Computed values

Within RPBE//r2SCAN+rVV10, the reaction MoCp2H2 → MoH(C5H5)2* + H* (MoCp2H2 = bis(cyclopentadienyl)dihydridomolybdenum) on pristine Ru(0001) (1.01 nm² surface unit cell) (remark: not checked against measurements; a structure isn't fully relaxed) is found to have a final-state energy with products adsorbed, relative to reactants at infinite separation of -0.19 eV.
Within RPBE//rev-vdW-DF2, *SiFCH₃ → *SiCH₃ + *F over Mo(110) (remark: not checked against measurements) is found to have an energy of reaction with all species adsorbed separately of -0.55 eV.